Calculated properties

Within PBEsol ΔSCF on r2SCAN+rVV10 geometries, an O atom (bonded to C and Hf; accepting an H bond from O; one of 4 alike) of intact adsorbed Hf(OMe)4 on Si(100)-(2×1), with one OH and one H on each dimer, and every OH on the same side of the row (coverage 0.85 per nm²) (remark: not checked against measurements) is found to have a core-level O 1s binding-energy shift (relative to O bonded to C and Hf in gaseous Hf(OMe)4) of -0.95 eV.

An O atom (bonded to H and C, and to Ir of the surface; donating an H bond to O) of intact adsorbed MeOH on Ir(111) surface with a 1/4 ML (2×2) oxygen overlayer in fcc hollow sites (surface concentration Γ = 0.98 nm⁻²) was studied in PBEsol ΔSCF on r2SCAN+rVV10 geometries (remark: not checked against measurements), where its core-level O 1s binding-energy shift (relative to O bonded to H and C in gaseous MeOH, after adding the adsorbate-free surface's work function) equals -0.39 eV.

Within HSE06 ΔSCF on r2SCAN geometries, an O atom (neighbours Ga at 1.82 Å (which has 4 O), In at 2.08 Å (6 O), In at 2.14 Å (6 O)) in amorphous In-Ga-Zn oxide (In:Ga:Zn = 3:2:1) (defect-free, quenched sample 1) (remark: not checked against measurements; a learned potential made the glass) is found to have a core-level O 1s binding-energy shift (relative to its element's mean in the defect-free film) of -0.16 eV.

A pair made of an O interstitial and W replacing In in cubic In2O3 (charge +1, on the In site with 6 O at 2.13 to 2.23 Å, atom: O with 1 W at 1.93 Å and 3 In at 2.27 to 2.40 Å, 1.9 Å from the defect) was studied in PBEsol ΔSCF on r2SCAN geometries (remark: such values missed their lab check), where its core-level O 1s binding-energy shift (relative to the perfect crystal) equals 0.89 eV.

Within r2SCAN ΔSCF, an O atom (neighbours In at 2.03 Å (which has 6 O), In at 2.04 Å (5 O), In at 2.07 Å (5 O); 2.66 Å from the defect) at interstitial H (charge -1; as H on metal; nearest metals In at 1.8 Å, In at 2.1 Å, Zn at 2.9 Å, In at 3.4 Å and In at 3.5 Å) in reduced-density amorphous InGaZnO4 (ρ = 5.53 g cm⁻³) (remark: not checked against measurements; a learned potential made the glass; usually not the lowest form at this charge; without the cell's charged background, about 0.2 eV higher per unit of positive charge) is found to have a core-level O 1s binding-energy shift (relative to its element's mean in the defect-free film) of -0.94 eV.

An O atom (bonded to 1 H at 1.03 Å, 1 Si at 1.65 Å and 1 Ga at 1.94 Å; bonded to the added H; 1.8 Å into the amorphous SiO2 from the interface at the N face (000-1) of GaN) at interstitial H (charge +1; 2.4 Å into the amorphous SiO2 from the interface at the N face (000-1) of GaN) in a stack of SiO2 on polar-face GaN was studied in HSE06 ΔSCF (remark: atoms' shifts narrowly missed their lab check; one small model of the interface), where its core-level O 1s binding-energy shift (relative to the same atom without the defect) equals 3.15 eV.

An O atom (neighbours Ga at 1.87 Å (which has 5 O), Zn at 1.97 Å (4 O), In at 2.07 Å (6 O), Zn at 2.32 Å (4 O); 3.83 Å from the defect) at interstitial H (charge -1; as H on metal; nearest metals Zn at 1.7 Å, Zn at 1.7 Å, In at 3.0 Å, In at 3.2 Å and Ga at 3.3 Å) in amorphous InGaZnO_x (In/Ga/Zn molar ratio 3/1/2) was studied in LAK ΔSCF on r2SCAN geometries (remark: not checked against measurements; a learned potential made the glass; the structure isn't a minimum in HSE06; usually not the lowest form at this charge; includes a lasting rearrangement of the glass; without the cell's charged background, about 0.2 eV higher per unit of positive charge), where its core-level O 1s binding-energy shift (relative to its element's mean in the defect-free film) equals 0.06 eV.

An O atom (neighbours Ga at 1.85 Å (which has 4 O), Zn at 1.88 Å (4 O), Zn at 1.91 Å (4 O)) in amorphous gallium-zinc oxide (1:5 Ga:Zn) (melt-quench model no. 2, without defects) was studied in r2SCAN ΔSCF (remark: not checked against measurements; a learned potential made the glass), where its core-level O 1s binding-energy shift (relative to its element's mean in the defect-free film) equals -0.05 eV.

Within r2SCAN ΔSCF on HSE06 geometries, an O atom (bonded to 2 Si at 1.61 to 1.65 Å with an angle of 152°; 4.2 Å from the defect's centre; 0.9 Å into the amorphous SiO2 from the interface) at interstitial H (charge -1; 0.6 Å into the amorphous SiO2 from the interface) in a stack of SiO2 on (111) silicon (remark: atoms' shifts narrowly missed their lab check; one small model of the interface; a lower structure may be missing) is found to have a core-level O 1s binding-energy shift (relative to the same atom without the defect) of -0.37 eV.

Within LAK ΔSCF on r2SCAN geometries, an O atom (of a hydroxyl; neighbours Zn at 1.97 Å (which has 4 O), Zn at 1.99 Å (5 O), Zn at 2.02 Å (3 O); H at 1.014 Å; 1.01 Å from the defect) at interstitial H (charge -1; as a hydroxyl; nearest metals Zn at 2.2 Å, Zn at 2.3 Å, Zn at 2.4 Å, Zn at 2.6 Å and In at 2.8 Å) in amorphous In-Zn oxide (In:Zn = 1:3) (remark: a learned potential made the glass; it may ionize in a larger cell; metals trap two of the electrons, and in HSE06 such forms are almost never as stable as charge +1; without the cell's charged background, about 0.2 eV higher per unit of positive charge) is found to have a core-level O 1s binding-energy shift (relative to its element's mean in the defect-free film) of 0.78 eV.

A pair made of a Si vacancy and S replacing O in alpha-quartz SiO2 (charge 0, atom: O with 1 S at 1.62 Å and 1 Si at 1.69 Å, 1.5 Å from the defect) was studied in PBEsol ΔSCF on r2SCAN geometries (remark: such values missed their lab check), where its core-level O 1s binding-energy shift (relative to the perfect crystal) equals 0.87 eV.

Within LAK ΔSCF on r2SCAN geometries, an O atom (neighbours Zn at 2.03 Å (which has 3 O), Zn at 2.04 Å (4 O), In at 2.19 Å (5 O), In at 2.23 Å (6 O); 2.52 Å from the defect) at interstitial H (charge -1; as H on metal; nearest metals Zn at 1.7 Å, In at 2.0 Å, Ga at 2.7 Å, In at 3.2 Å and In at 3.3 Å) in amorphous InGaZnO_x (In/Ga/Zn molar ratio 2/1/1) (remark: not checked against measurements; a learned potential made the glass; usually not the lowest form at this charge; without the cell's charged background, about 0.2 eV higher per unit of positive charge) is found to have a core-level O 1s binding-energy shift (relative to its element's mean in the defect-free film) of -0.89 eV.

Within LAK ΔSCF on r2SCAN geometries, an O atom (bonded to 1 Al at 1.83 Å and 4 Mo at 2.21 to 2.54 Å; 1.2 Å outside the electrode's outer plane) in a stack of Mo(110)/a-Al2O3/Mo(110) stack with 6.2 extra O atoms per nm² (remark: atoms' shifts narrowly missed their lab check; one small model of the interface; the stack has a lower, rebuilt form; the shift's zero is unsure by a few tenths of an eV) is found to have a core-level O 1s binding-energy shift (relative to the mean line 3 to 5.5 Å from the metal in the amorphous Al2O3) of -1.20 eV.

A pair made of Si replacing Al and O replacing N in w-AlN (charge 0, atom: O with 3 Al at 1.77 to 1.81 Å, part of the defect) was studied in PBEsol ΔSCF on r2SCAN geometries (remark: such values missed their lab check), where its core-level O 1s binding-energy shift (relative to O on N's site at charge +1) equals -2.56 eV.

An O atom (bonded to 1 H at 0.98 Å and 2 Si at 1.76 Å; 4.2 Å from the defect's centre; 4.3 Å into the amorphous SiO2 from the interface at the Si face (0001) of 4H-SiC) at an O vacancy (charge +2; 3.8 Å into the amorphous SiO2 from the interface at the C face (000-1) of 4H-SiC) in a stack of SiO2 on the basal planes of 4H-SiC was studied in r2SCAN ΔSCF on HSE06 geometries (remark: atoms' shifts narrowly missed their lab check; one small model of the interface; atoms move off their sites; not converged with the cell's size), where its core-level O 1s binding-energy shift (relative to the mean line inside the amorphous SiO2 without the defect) equals 3.88 eV.

An O atom (in ClMoO2; bonded to Mo, and to Hf of the surface; O-Mo 1.76 Å, O-surface Hf 2.29 Å) of the adsorbed product of the step MoO2Cl2 → MoO2Cl* + Cl* on clean (-111) face of HfO2 in the monoclinic phase (surface concentration Γ = 0.76 nm⁻²) was studied in PBEsol ΔSCF on r2SCAN+rVV10 geometries (remark: not checked against measurements; the product may have lower forms), where its core-level O 1s binding-energy shift (relative to O bonded to Mo in gaseous MoO2Cl2) equals -1.87 eV.